{"compound": "regular Si-O bond near the interface of SiO2 on the polar faces of GaN", "system": "1.3 Å into the amorphous SiO2 from interface 1, the Ga face, (0001), of GaN against SiO2, total charge 0, reaction: Si-O + H2O → Si-OH + H-O", "method": "HSE06", "remark": "one path at one site in one model; an end point may not be fully relaxed; not checked against measurements", "IS energy referenced to the separated reactants, neutral site and gas-phase H2O [eV]": -1.26}
{"compound": "amorphous In-Ga oxide (In:Ga = 1:1)", "system": "O atom (bonded to 3 In and 1 Ga at 2.08 to 2.16 Å), defect-free, quenched sample 2", "method": "r2SCAN", "remark": "such values missed their lab check; a learned potential made the glass", "C_Q (e²qQ/h) of ¹⁷O [MHz]": 2.29, "asymmetry parameter η of the electric field gradient tensor": 0.04}
{"compound": "MoCl2(ads) → MoCl(ads) + Cl(ads) on Mo(110) at a Cl precoverage of 7.1 nm⁻²", "system": "surface cell area 1.12 nm²", "method": "rev-vdW-DF2", "remark": "this method missed its lab check on clean surfaces' barriers; the layer rearranges into a higher form than its reference, and a lower one may exist; the saddle has no imaginary mode on a rigid slab", "activation energy from the adsorbed reactant [eV]": 0.56, "activation energy of the reverse reaction from the separately adsorbed products [eV]": 0.55}
{"compound": "H/Si(111) (1 ML, on-top sites)", "system": "ordered monolayer of the alkene C20H40 (Si-H* + R-CH=CH2 → Si-CH2CH2R*, R = octadecyl)", "method": "r2SCAN+rVV10 on rev-vdW-DF2 geometries", "remark": "not checked against measurements; a small difference, which magnifies errors", "reaction energy per additional molecule as coverage goes from 3.13 to 3.91 nm⁻² (negative if favourable) [eV]": -3.5, "reaction energy per additional molecule as coverage goes from 3.91 to 5.21 nm⁻² (negative if favourable) [eV]": 0.1}